Computed values

Q: What does r2SCAN give for InAg6MgBa2 in C2/m?
A: The average QTAIM atomic volume of Ba is 31.1 Å^3, the average QTAIM atomic volume of Mg is 9.4 Å^3, the average QTAIM atomic volume of Ag is 28.7 Å^3 and the average QTAIM atomic volume of In is 28.6 Å^3.

Q: What does r2SCAN+rVV10 give for Sn5CaTe6 in C2/m?
A: The average QTAIM atomic volume of Ca is 15.0 Å^3, the average QTAIM atomic volume of Sn is 25.8 Å^3 and the average QTAIM atomic volume of Te is 39.9 Å^3.

Q: What does r2SCAN give for In3MnTi4 in P4/mmm?
A: The average QTAIM atomic volume of Ti is 12.8 Å^3, the average QTAIM atomic volume of Mn is 17.4 Å^3 and the average QTAIM atomic volume of In is 24.1 Å^3.

Q: What does r2SCAN give for omega-Fe in P6/mmm?
A: The average QTAIM atomic volume of Fe is 12.3 Å^3.

Q: What does r2SCAN give for Cr23C6 in Fm-3m?
A: The average QTAIM atomic volume of Cr is 10.8 Å^3 and the average QTAIM atomic volume of C is 10.0 Å^3.

Task: estimate the r2SCAN result for AgPtSc2 in P4/mmm.
Answer: average QTAIM atomic volume of Sc 10.9 Å^3, average QTAIM atomic volume of Pt 28.4 Å^3 and average QTAIM atomic volume of Ag 24.1 Å^3

Q: What does r2SCAN give for Y2HfRh5B2 in P4/mbm?
A: The average QTAIM atomic volume of Y is 13.2 Å^3, the average QTAIM atomic volume of Hf is 13.5 Å^3, the average QTAIM atomic volume of Rh is 18.5 Å^3 and the average QTAIM atomic volume of B is 8.4 Å^3.

Task: estimate the r2SCAN result for Al4CuCa in Cmcm.
Answer: average QTAIM atomic volume of Ca 13.4 Å^3, average QTAIM atomic volume of Cu 26.9 Å^3 and average QTAIM atomic volume of Al 16.7 Å^3

Task: estimate the r2SCAN result for VRb3O3Se in P21/m.
Answer: average QTAIM atomic volume of Rb 27.6 Å^3, average QTAIM atomic volume of V 8.4 Å^3, average QTAIM atomic volume of O 19.3 Å^3 and average QTAIM atomic volume of Se 43.2 Å^3

Task: estimate the r2SCAN+rVV10 result for C14H9IN4O2 in P-1.
Answer: average QTAIM atomic volume of C 10.2 Å^3, average QTAIM atomic volume of H 6.0 Å^3, average QTAIM atomic volume of O 16.1 Å^3, average QTAIM atomic volume of N 11.5 Å^3 and average QTAIM atomic volume of I 42.7 Å^3

Task: estimate the r2SCAN result for AcTcO4F2 in P1.
Answer: average QTAIM atomic volume of Ac 21.9 Å^3, average QTAIM atomic volume of Tc 11.3 Å^3, average QTAIM atomic volume of O 17.6 Å^3 and average QTAIM atomic volume of F 17.0 Å^3

Q: What does r2SCAN give for Rh2HfYb in P4/mmm?
A: The average QTAIM atomic volume of Yb is 15.2 Å^3, the average QTAIM atomic volume of Hf is 12.8 Å^3 and the average QTAIM atomic volume of Rh is 22.5 Å^3.